- Pca2₁ HfO2 with 3.12% Y on cation sites and 1.56% F on anion sites, zero stress, single Hf31YO63F SQS, single domain, axis 1 ∥ long axis, axis 3 ∥ P (fluorite reference): PBEsol (remark: not checked against measurements) piezoelectric charge coefficient (d33) -2.0 pm/V, piezoelectric charge coefficient (d31) -2.6 pm/V, piezoelectric charge coefficient (d32) -1.9 pm/V, piezoelectric charge coefficient (d15) -2.5 pm/V, piezoelectric charge coefficient (d24) 7.4 pm/V, thin-film piezoelectric coefficient d33,f along c, substrate-clamped -3.41 pm/V
- Pca2₁ HfO2 with 12.5% La on cation sites and 6.25% F on anion sites, zero stress, single Hf28La4O60F4 SQS, single domain, axis 1 ∥ long axis, axis 3 ∥ P (fluorite reference): LDA (remark: not checked against measurements) piezoelectric charge coefficient (d33) -1.9 pm/V, piezoelectric charge coefficient (d31) -1.8 pm/V, piezoelectric charge coefficient (d32) -1.2 pm/V, piezoelectric charge coefficient (d15) -0.9 pm/V, piezoelectric charge coefficient (d24) 7.4 pm/V, thin-film piezoelectric coefficient d33,f along c, substrate-clamped -3.05 pm/V